GeS4Se4V4 (F-43m) | DFT-r2SCAN | formation energy from the elements -0.90 eV per atom
C14H13N3O7 (P-1) | r2SCAN+rVV10 | formation energy from the elements -0.26 eV per atom
Au2F8Mg (I-4) | DFT-r2SCAN | formation energy from the elements -1.85 eV per atom
HK2SbZn (P21/m) | r2SCAN+rVV10 | formation energy from the elements -0.44 eV per atom
Ba2PSb2Sc2 (I4/mmm) | r2SCAN+rVV10 | formation energy from the elements -1.31 eV per atom
V3GeC2 (P63/mmc) | DFT-r2SCAN | formation energy from the elements -0.54 eV per atom
Au4Be3 (I4/mmm) | DFT-r2SCAN | formation energy from the elements -0.12 eV per atom
CrNiRh2 (I4/mmm) | DFT-r2SCAN | formation energy from the elements -0.06 eV per atom